DFT results

Crystal, Space group, Case, Method, Remark, Result
ScSi2O6, P21/m, -, DFT (r2SCAN), -, E_form -3.08 eV atom⁻¹
Li3Nb3Mo4B20, P2/m, -, DFT (r2SCAN), -, volume per atom 9.0 Å³/atom
Ni3Ti-type ZrPt3, -, -, DFT (r2SCAN), -, computed band gap Eg 0.00 eV
Tl5Gd3O12, R-3, -, hybrid DFT (HSE06), -, computed direct band gap 1.63 eV
LaTiRuO6, P312, -, DFT (r2SCAN), -, B0 149 GPa
Cu4BeO5, I-4m2, -, r2SCAN+U, -, elastic shear modulus 37 GPa; Young's modulus of elasticity 105 GPa
BiRuF7, P21, -, r2SCAN+rVV10, the magnetic order is undecided, net magnetization 0.00 μB/atom
Zr2TaBC2, Cmcm, -, DFT (r2SCAN), -, net magnetization 0.00 μB/atom
CoAl3, C2/m, -, DFT (r2SCAN), -, B0 131 GPa
IrOs2O6, P42/mnm, -, DFT (r2SCAN), -, crystal density 11.60 g/cc; energy relative to competing phases 1 meV/atom; cohesive energy of the solid 5.53 eV atom⁻¹; DOS at EF 0.48 per eV per atom
Mn3FeGe3, Pmma, -, DFT (r2SCAN), -, "maximum local magnetic moment 3.58 Bohr magnetons; saturation magnetic polarisation Js 1.32 T; abs((N_↑ − N_↓)/(N_↑ + N_↓)) at EF 28 %; lowest energy among non-FM spin configurations, referenced to FM 18 meV per magnetic atom"
Zn7Be5Si6O24, P1, -, "G₀W₀@r2SCAN, before the exciton", -, "computed Eg (G0W0, no excitonic correction) 7.07 eV"
Sr3ScInSb4, Pmn21, -, DFT (r2SCAN), -, energy relative to competing phases 46 meV/atom
SnGe7P16, Pm, -, G₀W₀@r2SCAN, -, G0W0-corrected r2SCAN minimum direct band gap 1.95 eV; minimum direct gap minus fundamental gap from G0W0 on top of r2SCAN 0.04 eV
Ca5VP4, Pmc21, -, DFT (r2SCAN), -, net magnetization 0.00 μB/atom
Fe3AlC, R-3m, "double counting: fixed, bands: pbesol, kelvin: 600", PBEsol+DMFT at 600 K with a fixed double counting, -, "DMFT magnetic-ion character of the band-edge states (lesser of the two edge values, 0 if there is no gap or a broad band defines it) 0.00 %"